Computed values

When the band of the skeletal bend at Hf bonded to three N and O (mixed with the skeletal bend at N bonded to two C and Hf; torsion of CH3 bonded to N; one mode per cell) at the reacting site after the step O-H* + Hf(NEtMe)4 → O-Hf(NEtMe)3* + HNEtMe on amorphous SiO2 with a surface OH density of 4.1 nm⁻² (1.5 nm² supercell) is calculated with rev-vdW-DF2 (remark: not checked against measurements; one small patch, and a learned potential made the glass; the product may have lower forms; less sure, as it couples to atoms that were held), the out-of-plane IR intensity per cell is 11 km/mol.
We ran DFT-PBEsol on the band of the bend of GeH bonded to two Ge (one mode per cell) at the reacting site after the step GeH3* → GeH* + H2(g) (at two bonded surface atoms (Ge-GeH3 and Ge-H)) on Si(110) covered with hydrogen except at the reacting site (1.3 nm² supercell) (remark: not checked against measurements; the product may have lower forms) and found that its out-of-plane IR intensity per cell is 2.1 km/mol.